Simulation summary

Task: estimate the PBEsol result for Rh2Cu7 (Fmmm).
Answer: density of electronic states g(E) within roughly 0.2 eV on either side of the Fermi level 0.718 states/eV per atom

Q: What does GLLB-SC give for HfZr2S5Te (P1) (remark: doubtful)?
A: The me* is 0.66 m_0.